| formula | space group | system | theory | remark | N(E) within ~0.4 eV of EF [states/eV per atom] |
|---|---|---|---|---|---|
| monoclinic Hf4TiC2N3 | Cm | neutral nitrogen-site vacancy (V_N) (site 1 of 3), 30 atoms per supercell | PBEsol | - | 0.252 |
| hexagonal ordered Ta0.25Nb0.75N | P-6m2 | neutral niobium-site vacancy (V_Nb) (site 1 of 2), 32 atoms per supercell | PBEsol | - | 0.262 |
| monoclinic W2Re2S7Se | Pm | - | LDA | - | 0.388 |
| theta-CuGa2 | P4/mmm | neutral Ga vacancy, 24-atom cell | r2SCAN | - | 0.291 |
| Ce2LaO3 | P-3m1 | neutral La interstitial, 24-atom cell | r²SCAN+D3(BJ)-ATM | doubtful | 1.070 |
| tetragonal W2AuAl5 | P4/mmm | zinc dopant on a gold site (Zn_Au), site fraction 1/4 | WC | - | 0.269 |
| trigonal AgCu2 | P-3m1 | indium dopant on a silver site (In_Ag), site fraction 1/9 | r2SCAN | doubtful | 0.306 |
| lautite (CuAsS) | Pnma | - | LDA | - | 0.080 |